Simulation summary

Calculations on the second transition state in the aqueous cleavage of the Si-O bond of Si(OSiH3)F2-OSiH3 (a cluster model of SiO2) by HF with acetic acid (3 further explicit waters, etchant at 1 mol/L, its parts already together, associative path; at this point: Si-O breaks and H transfer) with ωB97M-V/SMD//B3LYP-D4 yield a Si-O Wiberg bond order (bond to the leaving group) of 0.22, an intrinsic atomic orbital charge on the central Si of 2.06 e and an intrinsic atomic orbital charge on the leaving O of -0.88 e.